DFT results

compound, space group, case, method, remark, segregation energy per F atom from the bulk to the relaxed fracture surface (negative for an embrittler) [eV], relative change in relaxed work of separation with respect to the pure crystal [%], Griffith work of fracture after relaxation (both fracture surfaces together) [J/m2]
Cu, Fm-3m, "cleavage through a sheet of interstitial F in the (100) plane, 3.92 F per nm² or 1 per 4 primitive cells of the plane, neutral cell, cut between atomic planes 1.79 Å apart", PBEsol on rescaled r2SCAN geometries, not checked against measurements, -3.57, -61.9, 1.389